DFT results

formula	symmetry	case	method	third-order anharmonic force in classically sampled thermal configurations as a percent of the harmonic force	percent of heat-carrying phonon scattering due to four-phonon processes	coherence contribution to lattice thermal conductivity in percent
CsNbO3 (caesium niobate)	P2_1/c	at a temperature of 600 K	DFT-r2SCAN	22	17	56
BiCuO2	P2_1/m	at a temperature of 300 K	r²SCAN+rVV10	19	9	4
AgPtTeO6	C2/c	at a temperature of 600 K	DFT-r2SCAN	20	14	8
Ba3MnSn2O9	P-3m1	at a temperature of 300 K	r²SCAN+U	16	6	7
zircon-type EuCrO4	-	at a temperature of 600 K	DFT-r2SCAN	22	14	10
Y3AlVS7	P6_3	at a temperature of 300 K	DFT-r2SCAN	17	4	11
TiRhBi	F-43m	at 600 K	DFT-r2SCAN	22	16	1
Er2Ru2O7 (erbium ruthenate)	Fd-3m	at a temperature of 600 K	DFT-r2SCAN	19	18	27
MnInHfS3	Cmcm	at 300 K	DFT-r2SCAN	21	26	17
Cu2HgSiSe2S2	Fmm2	at a temperature of 300 K	DFT-r2SCAN	22	30	8
CuSbO3F	P-1	at a temperature of 300 K	DFT-r2SCAN	15	9	4
rock-salt TaC	Fm-3m	at 300 K	DFT-r2SCAN	12	58	0.00
Mg2Ga2SeS4	P-3m1	at 300 K	r²SCAN+rVV10	19	6	2
BiFeO4	I41md	at 300 K	r²SCAN+U	15	4	4
B2SO6	Ibam	at a temperature of 600 K	DFT-r2SCAN	17	25	26
CrGeVO6	P4_2nm	at a temperature of 300 K	r²SCAN+U	13	6	8
GdBi2AuO6	P2/m	at a temperature of 600 K	DFT-r2SCAN	22	12	17
SrAl2O4 (strontium aluminate)	P2_1	at a temperature of 300 K	DFT-r2SCAN	15	10	21
orthorhombic perovskite sodium magnesium hydride	-	at a temperature of 300 K	DFT-r2SCAN	21	13	8
InGeTe3	R-3	at a temperature of 600 K	r²SCAN+rVV10	27	12	14
BaMg3Sn2	C2/m	at a temperature of 300 K	DFT-r2SCAN	22	7	5
PtSeS	C2/m	at a temperature of 600 K	r²SCAN+rVV10	19	11	0.00
Ca5N2S2	C2/m	at 300 K	DFT-r2SCAN	16	11	10
Yb2FeS4	Fd-3m	at a temperature of 300 K	DFT-r2SCAN	22	8	2